Calculated properties

Crystal & Space group & Case & Functional & Remark & net spin magnetisation per cell [Bohr magnetons] & Maximum local spin moment [Bohr magnetons] \\
\hline
SnGeSi & P3m1 & phosphorus-for-silicon substitution (site 2 of 4), 1 of 12 replaced & GGA-PBEsol & doubtful & 0.333 & 0.012 \\
BaSnP2O8 & C2/m & Si substituting for P, 25% Si & r²SCAN & - & 1 & 0.543 \\